{"compound": "Ta₃PbC₂S₂(0001) surface", "space_group": "P6₃/mmc, hexagonal", "method": "r2SCAN", "surface formation energy [J/m^2]": 0.3}
{"compound": "Sr₂PbSnTe₄(0001) surface", "space_group": "R3̄m, rhombohedral", "method": "r2SCAN", "surface formation energy [J/m^2]": 0.3}
{"compound": "NbW₃C₄", "space_group": "P6₃/mmc, hexagonal", "method": "r2SCAN", "mass density [g cm⁻³]": 13.59, "cohesive energy (E_coh) [eV per atom]": 7.80, "total DOS at the Fermi energy [per eV per atom]": 0.385}
{"compound": "Si2C", "space_group": "I-42d", "method": "r2SCAN", "B_0 [GPa]": 141}
{"compound": "Rh₂FeIn", "space_group": "Fm3̄m, cubic", "method": "r2SCAN", "volume per atom [Å³/atom]": 15}
{"compound": "RuOF2", "space_group": "Cmmm", "method": "HSE06", "calculated E_g (direct) [eV]": 2.35}
{"compound": "Y₂BeSi", "space_group": "Amm2, orthorhombic", "method": "r2SCAN", "B_0 [GPa]": 76}
{"compound": "Nd₃TaN₄", "space_group": "C2/c, monoclinic", "method": "r2SCAN", "mass density [g cm⁻³]": 9.33, "total DOS at the Fermi energy [per eV per atom]": 0.221}
{"compound": "Ba3Bi2O", "space_group": "Cmcm", "method": "r2SCAN+rVV10", "volume per atom [Å³/atom]": 35}
{"compound": "Ni₂RhO₄", "space_group": "Imma, orthorhombic", "method": "r2SCAN", "mass density [g cm⁻³]": 6.58, "signed distance to the hull of all other phases (positive above) [meV atom⁻¹]": 29, "cohesive energy (E_coh) [eV per atom]": 4.78, "total DOS at the Fermi energy [per eV per atom]": 0.23}
{"compound": "Cd₂ZnBeTe₄", "space_group": "Pc, monoclinic", "system": "H in an interstitial position (Hᵢ)", "method": "PBEsol", "remark": "may include the filling of a band", "E_bind (single H interstitial) [eV]": -1.61}
{"compound": "KNb₂CS₂", "space_group": "R3̄m, rhombohedral", "method": "r2SCAN", "B_0 [GPa]": 117}
{"compound": "scheelite HfGeO₄", "system": "neutral vacant O site (Va_O), O-rich", "method": "r2SCAN", "ΔE_f [eV]": 4.5}
{"compound": "Bi₂ZnO₄", "space_group": "P2₁/c, monoclinic", "method": "r2SCAN+rVV10, with faces that a learned potential relaxed and DFT didn't", "E_f (5 nm NP, from slabs relaxed by MLIP, not DFT) [eV per atom]": -1.327}
{"compound": "Sc₂ZrN₂(101̄1) surface", "space_group": "P3̄m1, trigonal", "method": "r2SCAN+rVV10", "surface formation energy [J/m^2]": 1.9}
{"compound": "MgAu₃", "space_group": "I4/mmm, tetragonal", "method": "r2SCAN", "formation energy per atom [eV per atom]": -0.4}